DFT (r2SCAN) run on O10 Sn2 Ti3 (Cmm2, orthorhombic) finished: theoretical density = 5.40 g/cm^3, energy relative to competing phases = 36 meV per atom, cohesive energy = 5.97 eV atom⁻¹
r²SCAN+rVV10 run on Sr2 Te3 (P-1, triclinic) finished: theoretical density = 4.98 g/cm^3, energy relative to competing phases = 119 meV per atom, cohesive energy = 3.79 eV atom⁻¹
DFT (r2SCAN) run on Mg4 Pd1 Pt1 (I422, tetragonal) finished: theoretical density = 5.89 g/cm^3, energy relative to competing phases = 16 meV per atom, cohesive energy = 3.41 eV atom⁻¹, electronic DOS g(EF) = 0.22 per eV per atom
DFT (r2SCAN) run on Cu1 Ga1 Mn1 (P6_3/mmc, hexagonal) finished: theoretical density = 7.57 g/cm^3, energy relative to competing phases = -2 meV per atom, cohesive energy = 3.51 eV atom⁻¹, electronic DOS g(EF) = 0.28 per eV per atom
DFT (r2SCAN) run on Ni4 Sb1 (I4/m, tetragonal) finished: theoretical density = 9.78 g/cm^3, energy relative to competing phases = 52 meV per atom, cohesive energy = 4.28 eV atom⁻¹, electronic DOS g(EF) = 0.79 per eV per atom
r²SCAN+U run on ilmenite-type CuVO3 (R-3, rhombohedral) finished: theoretical density = 5.35 g/cm^3, energy relative to competing phases = 15 meV per atom
r²SCAN+rVV10 run on Cd2 Mg1 S3 (Cmc2_1, orthorhombic) finished: theoretical density = 3.96 g/cm^3, energy relative to competing phases = 17 meV per atom, cohesive energy = 3.36 eV atom⁻¹
r²SCAN+U run on MgMnF5 (C2/c) finished: theoretical density = 3.40 g/cm^3, energy relative to competing phases = 98 meV per atom
DFT (r2SCAN) run on cristobalite-type BPO4 (I-4) finished: theoretical density = 2.79 g/cm^3, energy relative to competing phases = -185 meV per atom, cohesive energy = 5.97 eV atom⁻¹ [expt.: density = 2.76 g/cm³ (high-cristobalite type, flotation)]
r²SCAN+U run on Cu2 F2 O1 (Fddd, orthorhombic) finished: theoretical density = 4.14 g/cm^3, energy relative to competing phases = 70 meV per atom
DFT (r2SCAN) run on Al1 Hf4 N3 (Pm-3m, cubic) finished: theoretical density = 11.95 g/cm^3, energy relative to competing phases = 662 meV per atom, cohesive energy = 6.33 eV atom⁻¹, electronic DOS g(EF) = 0.31 per eV per atom
DFT (r2SCAN) run on gadolinium orthogallate (Pnma, orthorhombic) finished: theoretical density = 8.14 g/cm^3, energy relative to competing phases = 24 meV per atom, cohesive energy = 6.02 eV atom⁻¹
DFT (r2SCAN) run on Al1 Fe2 Ni5 (P4/mmm, tetragonal) finished: theoretical density = 8.07 g/cm^3, energy relative to competing phases = 23 meV per atom, cohesive energy = 4.77 eV atom⁻¹, electronic DOS g(EF) = 0.59 per eV per atom
DFT (r2SCAN) run on La2Rh7 (R-3m) finished: theoretical density = 10.34 g/cm^3, energy relative to competing phases = 10 meV per atom, cohesive energy = 5.59 eV atom⁻¹, electronic DOS g(EF) = 0.92 per eV per atom
DFT (r2SCAN) run on cubic BaSnO3 (Pm-3m) finished: theoretical density = 7.16 g/cm^3, energy relative to competing phases = -36 meV per atom, cohesive energy = 5.23 eV atom⁻¹ [expt.: density = 7.24 g/cm³ (cubic, 298 K)]
DFT (r2SCAN) run on C2 Ta1 Ti1 (P4/mmm, tetragonal) finished: theoretical density = 9.85 g/cm^3, energy relative to competing phases = -1 meV per atom, cohesive energy = 7.87 eV atom⁻¹, electronic DOS g(EF) = 0.29 per eV per atom
DFT (r2SCAN) run on Br2 C3 Ca3 (Cmcm, orthorhombic) finished: theoretical density = 3.29 g/cm^3, energy relative to competing phases = -15 meV per atom, cohesive energy = 5.03 eV atom⁻¹
DFT (r2SCAN) run on F6 Hf1 Mn1 (Fm-3m, cubic) finished: theoretical density = 4.18 g/cm^3, energy relative to competing phases = 4 meV per atom, cohesive energy = 5.49 eV atom⁻¹ [expt.: density = 4.25 g/cm³ (X-ray density, X-ray powder diffraction)]
DFT (r2SCAN) run on calcium ferrite-type NaTi2O4 finished: theoretical density = 4.16 g/cm^3, energy relative to competing phases = -22 meV per atom, cohesive energy = 6.14 eV atom⁻¹, electronic DOS g(EF) = 0.28 per eV per atom
DFT (r2SCAN) run on CaAl2O(BO3)2 (R-3c) finished: theoretical density = 2.41 g/cm^3, energy relative to competing phases = 20 meV per atom, cohesive energy = 6.53 eV atom⁻¹
r²SCAN+rVV10 run on Be1 S5 Zn4 (I-4, tetragonal) finished: theoretical density = 3.93 g/cm^3, energy relative to competing phases = 8 meV per atom, cohesive energy = 3.62 eV atom⁻¹
DFT (r2SCAN) run on Mo1 V3 W1 (C2/m, monoclinic) finished: theoretical density = 10.14 g/cm^3, energy relative to competing phases = 10 meV per atom, cohesive energy = 5.61 eV atom⁻¹, electronic DOS g(EF) = 1.01 per eV per atom
DFT (r2SCAN) run on alpha-gallium phosphate finished: theoretical density = 3.56 g/cm^3, energy relative to competing phases = -60 meV per atom, cohesive energy = 5.24 eV atom⁻¹ [expt.: density = 3.57 g/cm³]
DFT (r2SCAN) run on In5 Ir1 Tb1 (P4/mmm, tetragonal) finished: theoretical density = 9.58 g/cm^3, electronic DOS g(EF) = 0.297 per eV per atom